Simulation summary

## pristine Ru(0001), reaction Ru(acac)3 → Ru(acac)2* + acac* (Ru(acac)3 = tris(acetylacetonato)ruthenium) at a full inhibitor layer of aniline (bound by aniline → C6H6N* + ½ H2; 1.9 per nm²), less one molecule per cell,, 1.57 nm² cell, gas at 10 Pa
transition-state theory on optB88-vdW//r2SCAN+rVV10 results
remark: not checked against measurements; its electronic state is in doubt; with estimated vibrations
log10 of the rate constant of the reverse reaction in s⁻¹ at 250 °C: 9.2

## hydroxylated monoclinic HfO2(-111) slab with a terminal OH density of 2.3 nm⁻² and a bridging OH density of 2.3 nm⁻², butanethiol adsorbed, 1.31 nm² cell, gas at 10 Pa
transition-state theory on HSE06-D3(BJ)//r2SCAN+rVV10 results
remark: not checked against measurements
log10 of the fractional coverage of physisorbed or chemisorbed intact molecules in equilibrium with the gas at 250 °C, not counting reactions: -1.5